DFT results

Compound; Case; Functional; Remark; Shortest Sn–Se interatomic distance for Sn with 5 neighbours [Å]; max. Sn-Se distance (Sn CN = 5) [Å]; Sn-Te bond length (5-coordinated Sn) [Å]; Ge-Se bond length (5-coordinated Ge) [Å]; Shortest Ge–Te interatomic distance for Ge with 5 neighbours [Å]; max. Ge-Te distance (Ge CN = 5) [Å]
an SnS-type monolayer of SnGeSeTe (Ge and Te above, Sn and Se below); relaxed from a polar start; r2SCAN+rVV10; not checked against measurements; 2.81; 3.34; 2.90; 2.51; 2.83; 3.34